## tetragonal ordered AgIn0.5Ga0.5Te2 (I-4, no. 82)
PBE+D3(BJ) results
AgInTe2–AgGaTe2 mixing energy (I-42d endmembers as reference): 1.344 meV per atom